PrTbO2Br2 (P4mm)
functional: r2SCAN+rVV10 shifted to the HSE06 gap
refractive index at 589 nm (E ⊥ c): 2.11
c-axis refractive index at 589 nm: 2.03

CrP₂RbS₂Se₅ (C2, monoclinic)
functional: r2SCAN+rVV10 shifted to the HSE06 gap
refractive index at 589 nm nearly normal to the ab plane: 2.52
n (E ∥ b, λ = 589 nm): 2.71
n(589 nm) at 3° from the a axis: 2.87

Cl₇OSc₃ (P3m1, trigonal)
functional: r2SCAN+rVV10 shifted to the HSE06 gap
refractive index at 589 nm (E ⊥ c): 1.93
c-axis refractive index at 589 nm: 1.85

KTl₃Co₂Cl₈ (potassium thallium cobalt chloride) (P-3m1, trigonal)
functional: r2SCAN+U+rVV10 shifted to the HSE06 gap
refractive index at 589 nm (E ⊥ c): 1.83
c-axis refractive index at 589 nm: 1.91

N₂OZr₂ (P1, triclinic)
functional: r2SCAN shifted to the HSE06 gap
n(589 nm) at 38° from the a axis: 2.68
refractive index at 589 nm for light polarized at 42° to b: 2.70
refractive index at 589 nm for light polarized at 54° to b: 2.70

Sr₆Cu₃P₅ (strontium copper phosphide) (P4₂mc, tetragonal)
functional: r2SCAN+rVV10 shifted to the HSE06 gap
refractive index at 589 nm (E ⊥ c): 3.42
c-axis refractive index at 589 nm: 3.66

BHN₂Sr₂ (Pnma, orthorhombic)
functional: r2SCAN shifted to the HSE06 gap
index of refraction for a-polarized light (589 nm): 2.00
n (E ∥ b, λ = 589 nm): 1.89
c-axis refractive index at 589 nm: 2.07

CsBa₂PaS₅ (cesium barium protactinium sulfide) (Immm, orthorhombic)
functional: r2SCAN+rVV10 shifted to the HSE06 gap
index of refraction for a-polarized light (589 nm): 2.35
n (E ∥ b, λ = 589 nm): 2.30
c-axis refractive index at 589 nm: 2.41

BiZnO3 (R3)
functional: r2SCAN shifted to the HSE06 gap
refractive index at 589 nm (E ⊥ c): 3.02
c-axis refractive index at 589 nm: 2.75

CsSn₂Br₅ (cesium tin bromide) (I4/mcm, tetragonal)
functional: r2SCAN+rVV10 shifted to the HSE06 gap
refractive index at 589 nm (E ⊥ c): 2.35
c-axis refractive index at 589 nm: 2.21

shannonite (dilead oxide carbonate)
functional: r2SCAN shifted to the HSE06 gap + SOC
index of refraction for a-polarized light (589 nm): 2.19
n (E ∥ b, λ = 589 nm): 2.03
c-axis refractive index at 589 nm: 2.18

double perovskite MgO₆Sr₂U
functional: r2SCAN shifted to the HSE06 gap
index of refraction at 589 nm for light polarized 13° from the c-axis: 1.98
n (E ∥ b, λ = 589 nm): 1.98
n(589 nm) at 22° from the a axis: 1.99

CaLaB5O10 (P21/c)
functional: r2SCAN shifted to the HSE06 gap
n(589 nm) at 9° from the a axis: 1.69
n (E ∥ b, λ = 589 nm): 1.70
refractive index at 589 nm nearly normal to the ab plane: 1.71

BaSe (R3m)
functional: r2SCAN+rVV10 shifted to the HSE06 gap
refractive index at 589 nm (E ⊥ c): 2.29
c-axis refractive index at 589 nm: 2.38
measured: BaSe (B1, Fm-3m): refractive index = 2.268 (at 589 nm)

monocalcium ferrite (CaFe₂O₄) (Cmcm, orthorhombic)
functional: r2SCAN+U shifted to the HSE06 gap
index of refraction for a-polarized light (589 nm): 2.36
n (E ∥ b, λ = 589 nm): 2.30
c-axis refractive index at 589 nm: 2.31

C₁₈H₈F₆N₂ (P2₁/c, monoclinic)
functional: r2SCAN+rVV10 shifted to the HSE06 gap
n (E ∥ b, λ = 589 nm): 1.79
n(589 nm) at 15° from the a axis: 1.81
index of refraction at 589 nm for light polarized 42° from the c-axis: 2.13